Calculated properties

Mg₂Zn₄Se₃Te₃ (space group P3m1), neutral interstitial Mg, 36-atom cell, from the pure elements
functional: SevenNet-l3i5 (machine-learned potential)
defect formation energy: 0.71 eV